First-principles data

HSE06 gives the vacancy–tungsten complex (Vac_{Zr}–W_{Hf}) in HfZrO₄ (Pc, No. 7) (polar orthorhombic phase, Hf and Zr in alternate (001) planes, charge -3, spin 1/2, about C1 symmetry, nucleus: Zr with 7 O at 2.03 to 2.26 Å, 3.75 Å from the atom with the most spin) (remark: not checked against measurements; the sign means little, as η is near 1) a ⁹¹Zr quadrupole coupling constant C_Q of 32.6 MHz and a η of 0.93. HSE06 predicts that the niobium–magnesium complex (Nb_{Zr}–Mg_{Zr}) in monoclinic ZrO₂ (charge -2, spin 1/2, about C1 symmetry, nucleus: Zr with 7 O at 2.06 to 2.28 Å, 3.44 Å from the atom with the most spin) (remark: not checked against measurements) has a ⁹¹Zr quadrupole coupling constant C_Q of -23.4 MHz and a η of 0.13.